DFT results

- Sn3AuPd4Ca2 (space group P-4m2, no. 115): r²SCAN mean Bader charge (Ca) 1.45 e, mean Bader charge (Pd) -0.74 e, mean Bader charge (Au) -0.67 e, mean Bader charge (Sn) 0.24 e
- Ra2CmSbO6 (space group Fm-3m, no. 225): r²SCAN mean Bader charge (Ra) 1.62 e, mean Bader charge (Cm) 2.08 e, mean Bader charge (Sb) 3.01 e, mean Bader charge (O) -1.39 e
- AlPt4Mg2Si3 (space group P-4m2, no. 115): r²SCAN mean Bader charge (Mg) 1.66 e, mean Bader charge (Pt) -1.99 e, mean Bader charge (Al) 2.13 e, mean Bader charge (Si) 0.84 e
- Al4NiMg (space group Pmma, no. 51): r²SCAN mean Bader charge (Mg) 1.53 e, mean Bader charge (Ni) -4.32 e, mean Bader charge (Al) 0.70 e